## grain-boundary Mg in fcc Cu (Σ13 symmetric tilt, plane (431), axis [-111]), areal solute density 1.02 atoms/nm²
GGA-PBEsol results
remark: the same calculation in r2SCAN missed its lab check
segregation energy from its most stable site in bulk Cu (negative if bound) (most stable site): -0.79 eV